Computed values

At the PBEsol level, Sn3N2P2 (P21/m) shows an atomic volume of 21.4 A^3/atom.